{"compound": "Sn₃HfSe₆S₂", "system": "two-dimensional (2D) nanosheet", "method": "CHGNet 0.3.0+D3(BJ) (machine-learned potential)", "remark": "doubtful: the cell and its end members may not have kept one structure", "mixing energy relative to isostructural HfSn₃Se₈ and HfSn₃S₈ sheets [meV/atom]": -6.220}